Computed values

When the (1 1 0) facet of fluorite-type Cl2Sr (12.2 Å thick film) is calculated with SCAN (remark: doubtful: it includes the strain energy of another functional's geometry), the γ_surf is 0.3 J/m^2. We ran DFT-PBE on the (0 1 0) facet of ordered Hf0.5Zr0.5O2 in Pc (10.6 Å thick film) and found that its γ_surf is 1.1 J/m^2. We ran DFT-PBEsol on the (0 1 0) facet of ordered Cd0.25Zn0.75O in Cm (5.0 Å thick film) and found that its γ_surf is 0.9 J/m^2. We ran PET-MAD-S 1.6 (machine-learned potential) on the (11-20) facet of ordered Ga0.5Al0.5As0.5Sb0.5 in P3m1 (8.5 Å thick film) and found that its γ_surf is 0.5 J/m^2. When the (1 0 0) facet of ordered Zr0.5Ti0.5O2 in Pmn2_1 (7.8 Å thick film) is calculated with DFT-PBE (remark: doubtful: it includes the strain energy of another functional's geometry), the γ_surf is 0.4 J/m^2. When the (11-20) facet of ordered FeTe0.5Se0.5 in R-3m (3.6 Å thick film) is calculated with DFT-PBEsol (remark: doubtful), the γ_surf is 0.5 J/m^2. We ran EAM (force field) on the (11-20) facet of CoCu in P-6m2 (7.4 Å thick film) and found that its γ_surf is 2.0 J/m^2. We ran DFT-PBEsol on the (11-20) facet of C2SiZr in R3m (5.0 Å thick film) (remark: doubtful: it includes the strain energy of another functional's geometry) and found that its γ_surf is 1.9 J/m^2. When the (11-20) facet of B2CS in R3m (7.2 Å thick film) is calculated with PET-OMAD-S (machine-learned potential), the γ_surf is 1.2 J/m^2. We ran PET-MAD-S 1.6 (machine-learned potential) on the (11-20) surface of PtCuAl3 in P3m1 (8.5 Å film) and found that its γ_surf is 1.4 J/m^2. We ran LAK on the (1 0 0) facet of ordered Hf0.5Zr0.5Se2 in I-4m2 (5.3 Å thick film) (remark: doubtful: it includes the strain energy of another functional's geometry) and found that its γ_surf is 0.1 J/m^2. When the (1 1 0) facet of rocksalt PbTe in Fm-3m (9.1 Å thick film) is calculated with revPBE (remark: doubtful: it includes the strain energy of another functional's geometry), the γ_surf is 0.1 J/m^2. When the (1 0 1) facet of Ge2Ni2Sr in I4/mmm (7.7 Å thick film) is calculated with r²SCAN+rVV10 (remark: doubtful: it includes the strain energy of another functional's geometry), the γ_surf is 1.2 J/m^2. We ran CHGNet 0.3.0 (machine-learned potential) on the (110) surface of V2ZnAl in P4/mmm (3.7 Å film) and found that its γ_surf is 1.4 J/m^2. We ran PET-OMAD-S (machine-learned potential) on the (1 1 0) facet of zincblende AsGa (10.0 Å thick film) and found that its γ_surf is 0.6 J/m^2. Experimentally, it has a surface energy of 0.76 J/m² (single crystal, (110) face, double cantilever beam). When the (1 1 1) facet of fluorite-type CoSi2 in Fm-3m (12.3 Å thick film) is calculated with AM05 (remark: doubtful: it includes the strain energy of another functional's geometry), the γ_surf is 1.8 J/m^2. We ran PET-MAD-S 1.6 (machine-learned potential) on the (0 0 1) facet of FLi4N in I4_1/a (4.9 Å thick film) and found that its γ_surf is 0.7 J/m^2. When the (0 1 0) facet of ordered Ta0.5Nb0.5P in Pc (4.7 Å thick film) is calculated with DFT-r2SCAN (remark: doubtful: it includes the strain energy of another functional's geometry), the γ_surf is 2.1 J/m^2. When the (11-20) facet of CoNi2Si6 in P-3m1 (7.6 Å thick film) is calculated with PET-OMat-S (machine-learned potential), the γ_surf is 1.4 J/m^2. When the (11-20) surface of MgSnBi2 in R3m (7.3 Å film) is calculated with DFT-PBE, the γ_surf is 0.3 J/m^2. When the (110) surface of SnS2 in I-42d (7.8 Å film) is calculated with DFT-PBEsol, the γ_surf is 0.6 J/m^2. We ran DFT-PBE on the (0 0 1) facet of MnP-type NiSi (8.3 Å thick film) and found that its γ_surf is 1.9 J/m^2. We ran rev-vdW-DF2 on the (0 0 1) facet of ordered Hf0.5Zr0.5N in I4_1/amd (6.8 Å thick film) and found that its γ_surf is 1.9 J/m^2. We ran DFT-r2SCAN on the (11-20) surface of Ba2N in R-3m (9.8 Å film) and found that its γ_surf is 0.3 J/m^2.